tetragonal Ag1 As2 Ga3 Se2 in P-4m2, #115
functional: DFT-PBEsol
lowest zone-center optical phonon frequency (negative if imaginary): 33.00 cm^-1

chalcopyrite ZnSnN2 in I-42d, #122, +1% biaxial strain in the (001) plane
functional: PET-MAD-S 1.6 (machine-learned potential)
lowest zone-center optical phonon frequency (negative if imaginary): 148.3 cm^-1